Computed values

PBEsol+DMFT gives orthorhombic Mo1 N4 Ta2 W1 (space group Pmm2) a largest long-lived d-shell local moment in the paramagnetic state of 0.124 μ_B, a largest instantaneous d-shell magnetic moment of 1.706 μ_B and a mass enhancement m*/m of 1.059.
PBEsol+DMFT predicts that trigonal Hf1 Mo1 Pt1 S6 (space group P3m1) has a largest long-lived d-shell local moment in the paramagnetic state of 0.309 μ_B, a largest instantaneous d-shell magnetic moment of 1.877 μ_B and a mass enhancement m*/m of 1.302.
PBEsol+DMFT gives tetragonal Cd1 Co2 Pt8 Zn1 (space group I4/mmm) (under 15 GPa) a largest long-lived d-shell local moment in the paramagnetic state of 1.463 μ_B, a largest instantaneous d-shell magnetic moment of 1.879 μ_B and a mass enhancement m*/m of 2.536.
PBEsol+DMFT gives TiCo4Cu3 (space group I4/mmm) a largest long-lived d-shell local moment in the paramagnetic state of 0.710 μ_B, a largest instantaneous d-shell magnetic moment of 1.624 μ_B and a mass enhancement m*/m of 2.192.